Calculated properties

compound; symmetry; functional; mean atomic volume [Å³ per atom]
TiSnPtS₆; Cm; rev-vdW-DF2; 20
CrTiN₂; Cm; MACE-MPA-0 (machine-learned potential); 9